First-principles data

Ga₃AsP₂ (100) [Cmc2₁], 5.8 Å film | PBEsol | average distance from each atom to its closest neighbor: 2.339 Å | geometric slab thickness excluding atomic radii: 4.268 Å | shortest nearest-neighbor distance: 2.299 Å